Simulation summary

2H-CuAlO<sub>2</sub>, (10-10) face by r2SCAN → ionization energy 4.81 eV
AsPSe<sub>3</sub> (P2<sub>1</sub>/c), (102) face by r2SCAN+D4 → surface energy 0.12 J/m2
Zn<sub>2</sub>PdO<sub>4</sub> (P4<sub>1</sub>22) by derived from HSE06, and from the study of doping limits (r2SCAN, against HSE06's band edges) → span between the two doping limits 1.39 eV
Li<sub>3</sub>Ir<sub>3</sub>In<sub>2</sub> (P-4m2), (211) face by r2SCAN+rVV10 → surface energy 1.42 J/m2
Zr15WN16 (Cmmm) by r2SCAN → shear modulus 157 GPa, Young's modulus 393 GPa
Ta<sub>3</sub>Be<sub>2</sub>Si (Fddd), (021) face by r2SCAN → work function 4.51 eV
Fe<sub>3</sub>Ni (P4/nmm) by r2SCAN (remark: the magnetic order is undecided) → largest atomic moment 2.97 μB, magnetisation 2.24 T, size of the spin polarisation at Fermi level 68 %, lead of parallel spins over the best other order 4 meV per magnetic atom
CuPd<sub>7</sub>S<sub>8</sub> (P2/m) by r2SCAN (remark: −0.44 eV and +0.17 eV on other faces) → adsorption energy of H less that of S by r2SCAN -0.19 eV
V<sub>36</sub>Au<sub>12</sub>C<sub>25</sub> (C2/m) by r2SCAN → density 9.05 g/cm³, energy above competing phases 9 meV/atom, cohesive energy 6.00 eV/atom, states at Fermi level 0.57 per eV per atom
Cs3Ga13As10 (R-3) by a learned potential, on slabs that it relaxed and DFT didn't → mean surface energy of the equilibrium shape, from slabs that a learned potential relaxed and DFT didn't 0.66 J/m², share of the equilibrium shape on its main form of face, from slabs that a learned potential relaxed and DFT didn't 22 %, flatness of the equilibrium shape, from slabs that a learned potential relaxed and DFT didn't 1, elongation of the equilibrium shape, from slabs that a learned potential relaxed and DFT didn't 1.04, sphericity of the equilibrium shape, from slabs that a learned potential relaxed and DFT didn't 0.96
LiMnFeO4 (P4122) by r2SCAN+U → largest atomic moment 3.98 μB, magnetisation 0.33 T, lead of parallel spins over the best other order -30 meV per magnetic atom
Al<sub>6</sub>Mo<sub>8</sub>ReN<sub>18</sub> (Amm2) by r2SCAN → density 7.12 g/cm³, energy above competing phases 23 meV/atom, cohesive energy 5.77 eV/atom, states at Fermi level 0.02 per eV per atom
Ca<sub>6</sub>Ir (R-3) by r2SCAN → volume 38.5 Å³/atom
LaY<sub>6</sub>MoSi<sub>8</sub>O<sub>28</sub> (P1) by r2SCAN (remark: the magnetic order is undecided) → largest atomic moment 1.73 μB, magnetisation 0.06 T, lead of parallel spins over the best other order 0.0 meV per magnetic atom
CaSc<sub>3</sub>Rh<sub>8</sub>Ga<sub>4</sub> (Pm-3m), (110) face by r2SCAN → surface energy 1.63 J/m2
MgZr<sub>7</sub>C<sub>4</sub>Bi<sub>2</sub>H<sub>4</sub> (R-3m) by r2SCAN → formation energy -0.78 eV/atom
Cs<sub>2</sub>SrI<sub>4</sub> (Pbam) by r2SCAN → volume 53.5 Å³/atom
PbAl2S3 (P-3m1) by r2SCAN → formation energy -1.00 eV/atom
Sc<sub>4</sub>ZrC<sub>4</sub> (I4/m), (101) face by r2SCAN → surface energy 1.31 J/m2
ordered MgSe<sub>0.75</sub>S<sub>0.25</sub> (P-43m) by r2SCAN+rVV10 → volume 25.1 Å³/atom
CaPt<sub>2</sub>Al<sub>2</sub> (I4/mmm), (104) face by r2SCAN → surface energy 1.24 J/m2
VO<sub>2</sub>F (P3<sub>1</sub>21) by r2SCAN+U → net magnetic moment 0.00 μB/atom
Mg30SnSe32 (Pm-3m) by r2SCAN+rVV10 → bulk modulus 65 GPa
Zr2TeS3 (P-3m1) by HSE06 → calculated least direct gap 0.68 eV, calculated band gap with spin-orbit coupling 0.38 eV